[SevenNet-0 (machine-learned potential)] CoAgInSb in #10: volume = 20.4 Å³/atom
[DFT-PBEsol] KPH in #1, uniaxial strain ∥ [100]: +3%: volume = 24.5 Å³/atom
[PET-OMAD-S (machine-learned potential)] Pb₅S₂Se₂Te in #12, uniaxial strain ∥ [010]: -2.25%: volume = 27.8 Å³/atom
[PET-OMAD-S (machine-learned potential)] CaPtGa₆ in #123, (001)-plane biaxial strain: -1%: volume = 18.5 Å³/atom